With DFT-r2SCAN, we obtain for Mg2Zn3S4O [C2] a S-wave velocity of the polycrystalline material of 2.974 km/s and a Debye temperature (elastic) of 375.2 K.
With rigid-ion Morse (force field), we obtain for Ba3Sr2CaO6 [C2] a S-wave velocity of the polycrystalline material of 2.563 km/s and a Debye temperature (elastic) of 323.0 K.
Calculations on ZnVO3 [Cmcm] with DFT-PBEsol yield a S-wave velocity of the polycrystalline material of 2.671 km/s and a Debye temperature (elastic) of 374.5 K.
With rigid-ion Morse (force field), we obtain for Sr8SiGe3O16 [P1] a S-wave velocity of the polycrystalline material of 2.627 km/s and a Debye temperature (elastic) of 351.7 K.
Calculations on Ti3Fe5RuSiGe2 [Cm] with DFT-r2SCAN yield a S-wave velocity of the polycrystalline material of 4.296 km/s and a Debye temperature (elastic) of 619.9 K.
Calculations on Mg4SiGeO8 [P3m1] with PBEsol0 yield a S-wave velocity of the polycrystalline material of 4.381 km/s and a Debye temperature (elastic) of 662.5 K.
With PET-OMat-S (machine-learned potential), we obtain for Fe3CoPd4Mn4Ni4 [P2/m] a S-wave velocity of the polycrystalline material of 2.425 km/s and a Debye temperature (elastic) of 343.9 K.
With DFT-PBEsol, we obtain for La6Pt4CuAuIn6 [P-62m] a S-wave velocity of the polycrystalline material of 1.877 km/s and a Debye temperature (elastic) of 219.5 K.
With DFT-r2SCAN, we obtain for Sc6ON4 [C2/m] a S-wave velocity of the polycrystalline material of 5.625 km/s and a Debye temperature (elastic) of 797.5 K.
With PET-OMat-S (machine-learned potential), we obtain for Ir8AgPtCu2 [Imm2] a S-wave velocity of the polycrystalline material of 2.239 km/s and a Debye temperature (elastic) of 306.8 K.
With DFT-PBEsol, we obtain for lanthanum lutetium oxide [C2/m] a S-wave velocity of the polycrystalline material of 2.375 km/s and a Debye temperature (elastic) of 326.4 K.
Calculations on La3Mo2WN6 [C2/m] with DFT-r2SCAN yield a S-wave velocity of the polycrystalline material of 3.769 km/s and a Debye temperature (elastic) of 511.3 K.